DFT results

r2SCAN+rVV10 run on TlAgHg2Te4 in I-42m finished: magnetic moment per atom = 0.00 μB/atom